With r2SCAN+U, we obtain for the calcium manganese vanadium oxide Ca₂MnVO₆ (P1̄) a shortest V–O bond length of 1.84 angstrom, a shortest Mn–O bond length of 1.91 angstrom and a shortest Ca–O bond length of 2.32 angstrom. Calculations on TiPt₂Au intermetallic (Pmmn) with r²SCAN yield a DOS at E_F of 0.39 per eV per atom. With r²SCAN, we obtain for the yttrium nickel sulfide Y₆NiS₄ (Cmcm) a cell volume per atom of 22.5 Å³ per atom. Calculations on Ba₂Zn₂Bi₃ intermetallic (Cmcm) with r2SCAN+rVV10 yield an orbital-resolved DOS at E_F for Ba 5d (eV⁻¹ per Ba atom) of 0.18, an orbital-resolved DOS at E_F for Zn 3d (eV⁻¹ per Zn atom) of 0.004, an orbital-resolved DOS at E_F for Bi 6s (eV⁻¹ per Bi atom) of 0.019 and an orbital-resolved DOS at E_F for Bi 6p (eV⁻¹ per Bi atom) of 0.28. Calculations on the yttrium nickel palladium arsenide Y₂Ni₃PdAs₄ (P4̄m2) with r²SCAN yield a product of resistivity and electron mean free path along the least favourable axis of 34.2 ×10⁻¹⁶ Ω m². With r2SCAN+rVV10, we obtain for Rb₅ICl₄ (C2/m) a cell volume per atom of 37.5 Å³ per atom. With r²SCAN, we obtain for VCoPt₃ intermetallic (C2/c) an E_f of -0.39 eV atom⁻¹. Calculations on NaAg₂TeCl₈ (P2/m) with r2SCAN+rVV10 yield an E_f of -0.91 eV atom⁻¹. Calculations on SrIrVO6 (C2) with HSE06 yield a computed band gap of 1.88 eV. With r2SCAN+rVV10, we obtain for the strontium lead sulfide SrPb₅S₆ (C2/m) an effective hole mass along a direction tilted 3° from the c axis of 0.26 m0, a hole effective mass at 3° from the normal to the bc plane of 0.41 m0 and a m_h* (∥ b) of 0.48 m0. Calculations on C₆H₉ClCuN₂O₄ (P1̄) with r2SCAN+rVV10 yield a N 2p electron count per atom (filled states) of 3.3, a band center ε_2p − E_VBM of occupied N states of -4.78 eV, a H 1s electron count per atom (filled states) of 0.5, a band center ε_1s − E_VBM of occupied H states of -6.02 eV, a Cu 3d electron count per atom (filled states) of 9.3 and a band center ε_3d − E_VBM of occupied Cu states of -2.12 eV. Calculations on the potassium tungsten chloride KW₃Cl₉ (P3̄1m) with r2SCAN+U shifted to the HSE06 gap yield a refractive index n (λ → ∞) of 2.19, an ion-clamped dielectric constant of 4.80, a real refractive index (589 nm) of 2.38, a birefringence in the long-wavelength limit of 0.052, a birefringence at 589 nm of 0.243 and an optical absorption edge at 1 μm⁻¹ (direct transitions only) of 1.59 eV. Calculations on the cesium holmium hafnium telluride Cs₂Ho₂HfTe₆ (C2/m) with HSE06 (remark: 4f levels left out) yield a computed smallest direct gap of 2.04 eV, a computed SOC-corrected band gap of 1.12 eV and a computed E_g^dir (with SOC) of 1.67 eV. With HSE06, we obtain for BiMg₂O₂(PO₄) (Cmcm) a computed band gap of 5.08 eV. Calculations on NaLi₂AsI₆ (R3) with HSE06 yield a computed band gap of 3.10 eV. With r2SCAN+rVV10, we obtain for the rubidium potassium thallium bromide Rb₃K₂TlBr₆ (C2/m) a modulus of elasticity in shear of 7.8 GPa, an elastic modulus (E) of 20.4 GPa, a Poisson's ratio σ of 0.30, a ρ of 3.74 g/cc, a bulk modulus under hydrostatic loading of 17.3 GPa and a universal anisotropy of 4.2. With r2SCAN+U, we obtain for the lanthanum aluminum chromium oxide La₃Al₂CrO₉ (P3̄m1) a magnetic moment of 0.00 μ_B/atom. With r2SCAN+rVV10, we obtain for K₄PoSe (P4/mmm) a m*_DOS (electrons) of 0.30 m0, a N_C (300 K) of 4.2e+18 per cm³, a splitting between the lowest and second-lowest conduction bands of 1.01 eV, a hole mass of 3.0 m0, a density-of-states mass m_d* for holes of 10 m0 and an effective density of states for holes at T = 300 K of 8.2e+20 per cm³. Calculations on the barium palladium gallium germanide Ba₂PdGa₄Ge₃ (P4̄m2) with r²SCAN yield a shortest Ga–Ge bond length of 2.61 angstrom, a shortest Pd–Ga bond length of 2.61 angstrom and a shortest Ba–Pd bond length of 3.48 angstrom. With HSE06, we obtain for TlAgSeS (I212121) a computed smallest direct gap of 0.21 eV, a computed SOC-corrected band gap of 0.19 eV and a computed E_g^dir (with SOC) of 0.19 eV. Calculations on the zinc cobalt oxide Zn₄CoO₅ (P3m1) with r2SCAN+U yield a magnetic moment of 0.00 μ_B/atom. With r2SCAN+rVV10, we obtain for TbErGeBr₂ (P3m1) a ΔE(VB1–VB2) of 0.00 eV. With r2SCAN+U, we obtain for vanadium dioxide (VO₂) (P1̄) a conduction-band effective mass of 2.80 m0. With r²SCAN, we obtain for MgAg3Zn2 (P4/mmm) an E_f of -0.10 eV atom⁻¹. Calculations on the chromium niobium selenide CrNb₂Se₄ (C2/m) with r²SCAN yield a shortest Nb–Se bond length of 2.56 angstrom and a shortest Cr–Se bond length of 2.60 angstrom. Calculations on Cu₄GaSn intermetallic (Cmcm) with r²SCAN yield an elastic constant C44 of 22.6 GPa, an elastic constant C55 of 66.8 GPa and an elastic constant C66 of 57.2 GPa. Calculations on the potassium silver manganese bromide K₃AgMn₂Br₈ (P3̄m1) with r2SCAN+U+rVV10 yield a shortest Mn–Br bond length of 2.43 angstrom, a shortest Ag–Br bond length of 2.80 angstrom and a shortest K–Br bond length of 3.10 angstrom. Calculations on CoNiZn₂ intermetallic (Cmmm) with r²SCAN yield a shortest Co–Zn bond length of 2.53 angstrom and a shortest Ni–Zn bond length of 2.53 angstrom. Calculations on the potassium thallium sulfide K₃Tl₂S₄ (C2/c) with r2SCAN+rVV10 yield a zz component of the Tl electric-field-gradient tensor in its principal axis system of 7.39 ×10²¹ V/m² and an EFG asymmetry (Tl) of 0.67. With r2SCAN+rVV10 shifted to the HSE06 gap, we obtain for C₁₄H₁₂BNO₈ (P1̄) a refractive index n (λ → ∞) of 1.74, an ion-clamped dielectric constant of 3.02, a real refractive index (589 nm) of 1.78, a birefringence in the long-wavelength limit of 0.316, a birefringence at 589 nm of 0.346 and a V_d of 24. With r²SCAN, we obtain for LaPt4In (Cmmm) a real permittivity ε′ at 633 nm of -4.9 and an imaginary part of the dielectric function at 633 nm of 23. Calculations on crednerite (CuMnO₂) with r2SCAN+U shifted to the HSE06 gap yield a refractive index at 589 nm in a direction 37° from the a axis of 2.46, a refractive index (589 nm, 26° from c) of 2.94 and a refractive index n at 11° from [010] (λ = 589 nm) of 3.22.